First-principles data

Crystal & Space group & Case & Functional & Remark & Calculated band gap energy at the crystal face [eV] \\
\hline
BaRuO4F & P-1 & (001) surface, ending in O over F & r²SCAN & - & 0.31 \\
C18H10N4O4Zn & P-1 & (01-1) surface, ending in H (out of OH) over H (out of ZnCH), C, C, H, half a plane of C, N, ZnC (out of ZnCH), C, O (out of OH) and N & r2SCAN+rVV10 & - & 1.89 \\
ordered Mg$_{0.5}$Zn$_{0.5}$S(010) slab & Pna2$_1$ & outermost layer MgZnS$_2$, subsurface MgZnS$_2$, pattern: 1 of 2 that end so & r²SCAN & - & 3.49 \\
Ba4PtTi2O10 & Cmce & (010) surface, ending in BaO over Ti & r²SCAN & - & 2.43 \\
Gd$_3$GaO$_6$(110) slab & Cmc2$_1$ & outermost layer O, subsurface Gd, O and Ga & r²SCAN & - & 3.79 \\
SbOF3 & P-1 & (100) surface, ending in F over F and F & r2SCAN+rVV10 & - & 3.66 \\
Na2CN2 & C2/m & (010) surface, ending in Na2CN2 over Na2CN2 & r²SCAN & - & 3.51 \\
Ca$_2$Zr$_3$O$_8$(110) slab & C2/m & outermost layer O, subsurface O and Ca & r²SCAN & - & 3.99 \\
Cs$_3$NiF$_7$(100) slab & P4/mbm & outermost layer Cs, subsurface F & r2SCAN+U & - & 1.29 \\
KTlBr$_4$(101) slab & Pnna & outermost layer Br, subsurface Tl, Br, Br, Br and K & r2SCAN+rVV10 & - & 1.74 \\
C$_7$H$_9$BrCuN(111) slab & C2/c & outermost layer H (out of CH$_2$), subsurface half a plane of H, HBr (out of H$_2$Br), half a plane of C$_2$H$_2$, H (out of H$_2$Br), half a plane of H, CH, 2 H, CH (out of CH$_2$), C, 2 C, CuC, 3 H, C, N and CuCH$_2$Br & r2SCAN+rVV10 & - & 1.47 \\
C5H9ErN2O8 & C2221 & (100) surface, ending in half a plane of H6C4 over 2 H & r2SCAN+rVV10 & 4f levels left out & 4.35 \\
2H-AgInO$_2$(21$\bar{3}$0) slab & P6$_3$/mmc & outermost layer AgO$_2$, subsurface 2 In & r²SCAN & - & 0.75 \\
Mg$_2$Te$_3$O$_8$(001) slab & C2/c & outermost layer O, subsurface Te & r²SCAN & - & 3.93 \\
Ba$_2$Sc$_2$O$_5$(100) slab & Pbam & outermost layer O, subsurface BaSc and O & r²SCAN & - & 2.98 \\
ordered Ba$_{1.5}$Ca$_{0.5}$Sn(011) slab & Ibam & outermost layer Sn, subsurface Ba & r²SCAN & - & 0.31 \\
Ag3Rh(PO4)2 & C2/m & (001) surface, ending in half a plane of Ag over O & r²SCAN & - & 1.45 \\
La$_3$AsO$_3$(001) slab & C2/m & outermost layer O, subsurface La & r²SCAN & - & 0.52 \\
Ca3AsN & Pm-3m & (100) surface, ending in half a plane of Ca2N over CaAs & r²SCAN & - & 0.59 \\
NiFeO(PO4) & Pnma & (100) surface, ending in O over FeO2P & r2SCAN+U & - & 1.27 \\
ScAl$_2$F$_9$(10$\bar{1}$0) slab & P$\bar{3}$m1 & outermost layer half a plane of F, subsurface AlF, 2 F and ScF & r²SCAN & - & 6.84 \\
α-Ca$_3$Al$_2$N$_4$(010) slab & - & outermost layer N, subsurface CaAl & r²SCAN & - & 1.62 \\
orthorhombic CdP$_2$(110) slab & - & outermost layer Cd, subsurface CdP$_2$ & r²SCAN & - & 1.52 \\
C(110) slab & Fd$\bar{3}$m & outermost layer C, subsurface C & r²SCAN & - & 0.00 \\
SrCaCu2As2 & P-3m1 & (0001) surface, ending in half a plane of Ca over CuAs & r²SCAN & The ionisation energy lies outside the usual range, so it may be wrong & 0.00 \\
ordered Ga$_{0.5}$Al$_{0.5}$Sb(112) slab & P$\bar{4}$m2 & outermost layer GaAlSb$_2$, subsurface GaAlSb$_2$ & r2SCAN+rVV10 & - & 0.74 \\
CuNbO$_3$(110) slab & C2/m & outermost layer O, subsurface O and Cu & r²SCAN & - & 0.56 \\
Cs$_4$Zn$_3$F$_{10}$(001) slab & Cmce & outermost layer half a plane of F, subsurface Zn & r²SCAN & - & 5.39 \\
melilite-type Dy$_2$Be$_2$GeO$_7$(100) slab & - & outermost layer O, subsurface Dy & r²SCAN & 4f levels left out & 4.73 \\
B-Ta$_2$O$_5$(100) slab & - & outermost layer O, subsurface Ta & r²SCAN & - & 2.02 \\
BaCuO$_2$(O$_2$) & P$\bar{1}$ & (011) facet, outermost layer BaO, subsurface O & r²SCAN & - & 0.88 \\
MgSeO$_3$·2H$_2$O(010) slab & P2$_1$/c & outermost layer H (out of OH), subsurface H, O (out of MgSeOH), O, O, MgSeH (out of MgSeOH), O, O (out of OH) and H & r²SCAN & - & 4.54 \\